hydroxylated α-cristobalite SiO<sub>2</sub>(101) (single silanols, 4.9 OH/nm²), band of the symmetric C-H stretch of CH2 bonded to two C (mixed with the C-H stretch of CH2 bonded to two C; one mode per cell) at the reacting site after the step O-H* + Ir(MeCp)(chd) → O-Ir(chd)* + MeCpH (chd = 1,3-cyclohexadiene), 1.6 nm² cell by rev-vdW-DF2 (remark: not checked against measurements; the product may have lower forms) => I<sub>IR</sub> per cell (E ⊥ surface) 1.4 km/mol